Computed values

Formula, Space group, Case, Theory, E_f [eV]
YScSb2, "P-3m1, No. 164", "neutral missing Sc atom (v_Sc), pure-element reservoirs, 36-atom supercell", PBEsol, 4.19